Computed values

HSE06 gives a Cr_Sn center in rutile SnO2 (charge +1, spin 1/2, about D2h symmetry) (remark: the ground state is unsure) an integrated spin density summed over all Cr sites of 1.32 electrons, an integrated spin density summed over all O sites of -0.36 electrons and an integrated spin density summed over all Sn sites of 0.04 electrons.